First-principles data

amorphous SiO2 with 4.1 OH per nm², carrying the product of O-H* + Ru(dmpd)2 → O-Ru(dmpd)* + Hdmpd, reaction Ru(dmpd)* + H2 → RuH(dmpd)* + H* (with that H on an atom that held the fragment), 1.45 nm² supercell by rev-vdW-DF2//r²SCAN+rVV10 (remark: not checked against measurements; one patch of a glass that a learned potential made; the precursor's own reaction is doubtful; the slab has a lower form) → activation barrier (from the adsorbed state) 0.84 eV, transition-state energy (relative to the separated reactants) 0.33 eV, reaction energy (from the separated reactants to the adsorbed products) 0.08 eV
reduced-density amorphous InGaZnO4 (ρ = 5.24 g cm⁻³), O atom (neighbours Ga at 1.91 Å (which has 4 O), Zn at 1.92 Å (4 O), Ga at 1.94 Å (4 O), Zn at 2.43 Å (4 O); 2.71 Å from the defect) at an O vacancy (charge +2; the missing O was bonded to 2 In and 2 Zn; nearest metals In at 2.0 Å, Zn at 2.2 Å, Zn at 2.3 Å, Ga at 3.4 Å and Ga at 3.8 Å), 1 eV smearing, energy calibration from the experimental ZnO peak position by r²SCAN with half a core hole (remark: not checked against measurements; a learned potential made the glass; includes a lasting rearrangement of the glass) → peak cross-section of the O K-edge absorption (1st of 4 peaks) 1.66 Mb, peak cross-section of the O K-edge absorption (2nd of 4 peaks) 0.69 Mb, peak cross-section of the O K-edge absorption (3rd of 4 peaks) 0.69 Mb, peak cross-section of the O K-edge absorption (4th of 4 peaks) 0.61 Mb